Calculated properties

According to PBEsol ΔSCF on r2SCAN+rVV10 geometries, a surface Hf atom (bonded to 4 O, and to O of the adsorbate; 0.9 Å below the adsorbate-free surface's top heavy atom) beside intact adsorbed H2O2 on bare m-HfO<sub>2</sub>(001) surface (coverage 0.95 per nm²) (remark: its lab check passed, but had no case like this; the surface is metastable, as it has a lower form; its calibration, in a metal, may not carry over; at best metastable, as a reacted form is lower; a bond of the surface opens; less sure for a transition metal in a compound) has a core-level Hf 4f7/2 binding energy (from the vacuum level of the adsorbate-free surface, calibrated to one measured line) of 22.00 eV.

According to rev-vdW-DF2, the band of the Mo-O stretch of O bonded to Mo (mixed with the bend of OH bonded to Si; one mode per cell) at the reacting site after the step O-H* + MoO2Cl2 → O-MoO2Cl* + HCl on (0001) face of 4H-SiC with each surface silicon capped by a single OH group (1.0 nm² cell) (remark: an idealized termination; the product may have lower forms) has a mean length of the stretching bonds of 1.704 Å.

According to DFT-LDA, o-ZrO<sub>2</sub> (Pca2₁, polar) ((011) film at -3% biaxial strain, uniform polarization reversal through the tetragonal structure) (remark: the same calculation in r2SCAN+rVV10 missed its lab check; real films switch at far lower fields) has an intrinsic coercive field from the path's steepest slope (forward) of 10.6 MV/cm and an intrinsic coercive field from the path's steepest slope (backward) of 10.6 MV/cm.

According to PBEsol on r2SCAN geometries, Na_i in amorphous Ta<sub>36</sub>Si<sub>14</sub>N<sub>50</sub> (relaxed from the largest voids, mean over sites) (remark: the same calculation in r2SCAN missed its lab check; a learned potential made the glass; the glass settled further at some sites; an estimate, as the glass settled further at some sites; other atoms move most in some hops; single hops understate the barrier to diffusion) has a solution energy at the easiest hop's saddle (against bulk Na) of 2.05 eV.

According to RPBE, Mn substituting for Si at the (103)[010] symmetric tilt grain boundary in C11b MoSi2 (one solute atom per 0.99 nm²) (remark: not checked against measurements) has a Rice-Wang change in the work of separation per solute atom (negative if embrittling) (solute at its most stable site on either fracture surface) of 0.58 eV.

According to r2SCAN meta-GGA, substitutional Ti on Mo sites at the MoSi<sub>2</sub>(110)/TaN(0001) interface (tetragonal MoSi<sub>2</sub>, Ta-terminated WC-type TaN) (one solute atom per 0.71 nm², matched at 4:9 surface cells, rotated by 0.1°, TaN strained by 2.8% and 2.5%) (remark: not checked against measurements; an idealized interface, with no sites tried inside the TaN; the host has moments that may be an artifact; the conductor would break within itself first) has a free-surface segregation energy from a substitutional site in bulk MoSi2 (negative if bound) (solute on the MoSi2 fracture surface) of -0.92 eV.

At the r2SCAN meta-GGA level, the 11 O atoms (those within 4 Å of the defect) at an O vacancy holding one H (charge +1; as H on metal; the missing O was bonded to 3 In and 1 Zn; nearest metals In at 1.9 Å, In at 2.3 Å, In at 2.3 Å, Zn at 2.7 Å and In at 3.3 Å) in amorphous In-Zn-O with In:Zn = 2:1 (remark: not checked against measurements; a learned potential made the glass; without the cell's charged background, about 0.2 eV higher per unit of positive charge) shows a mean initial-state O 1s binding-energy shift (relative to the same atoms without the defect) of 0.08 eV.

At the transition-state theory on RPBE//r2SCAN+rVV10 level, the etch step *OH + *OH → *O + H2O(g) (H2O forming from OH and a neighbouring OH; once the site has reacted with 2 HCl) on adsorbate-free α-Al<sub>2</sub>O<sub>3</sub>(1-102) (1.22 nm² cell) (remark: not checked against measurements; the initial surface may have a lower form; the products lie above the transition state) shows a log10 of the rate constant of crossing the barrier in s⁻¹ (25 °C) of -6.7, a log10 of the rate constant of crossing the barrier in s⁻¹ (250 °C) of 2.0 and a log10 of the rate constant of crossing the barrier in s⁻¹ (600 °C) of 6.6.

According to GGA-PBEsol, the band of the Si-O stretch of O bonded to Ga and Si (mixed with the scissor of SiH2 bonded to two O; one mode per cell) at the reacting site after the step O-SiH3* + H2O → O-SiH2(OH)* + H2 (earlier: SiH3(NiPr2) binds at O-H and loses NiPr2 as HNiPr2) on amorphous InGaZnO<sub>4</sub> with 6.9 OH/nm² (1.2 nm² cell) (remark: not checked against measurements; one small patch, and a learned potential made the glass; the product may have lower forms; rough, from few k-points) has an infrared intensity (per cell, summed over both in-plane directions) of 300 km/mol.

At the transition-state theory on r2SCAN+rVV10 level, the reaction Al-O + CH3OH → Al-OCH3 + H-O of one molecule with one Al-O bond in LaAlO<sub>3</sub> (amorphous) (at one 1.81 Å bond picked as typical, with the attacked Al bonded to 4 O, and the leaving O to 2 Al and 2 La at angles of 94°, 97° and 158° to the bond) (remark: not checked against measurements; a learned potential made the glass; other bonds change too; includes the molecule's move from another atom, where it may react more easily; rough, as the saddle's unstable mode wasn't resolved; the attacked bond doesn't fully break; no tunnelling or back reaction) shows a log10 of the prefactor in s⁻¹ (including the zero-point term, 25 °C) of 13.7, a log10 of the prefactor in s⁻¹ (including the zero-point term, 400 °C) of 13.4 and a log10 of the prefactor in s⁻¹ (including the zero-point term, 900 °C) of 13.4.

At the binary-encounter-Bethe (BEB) theory on G0W0 levels//ωB97X-D3(BJ) level, gaseous AuBr2 (name: gold dibromide) (remark: not checked against measurements) shows a total electron-impact ionization cross section at 10 eV of 0.000421 Å², a total electron-impact ionization cross section at 12 eV of 0.664 Å², a total electron-impact ionization cross section at 15 eV of 3.00 Å², a total electron-impact ionization cross section at 20 eV of 6.65 Å², a total electron-impact ionization cross section at 30 eV of 11.0 Å² and a total electron-impact ionization cross section at 50 eV of 14.2 Å².

According to r2SCAN molecular dynamics, one impact of a neutral 25 eV Ar atom on AlN(0001), with NH2 on three in four of the top Al atoms and NH3 on the rest (incident along the normal, aimed at a point 0.1 Å from the highest Al atom, on a line that passes 0.75 Å from H 0.6 Å above the top and 0.90 Å from H 0.5 Å above the top, slab at 0 K) (remark: the total energy wasn't well conserved; one trajectory, not a mean) has a kinetic energy of the atoms that stay (at the run's end, after 277 fs) of 7.10 eV, a gain in potential energy (at the run's end, after 277 fs) of 7.97 eV and an energy carried off by the damping that stands for the surrounding solid (at the run's end, after 277 fs) of 7.41 eV.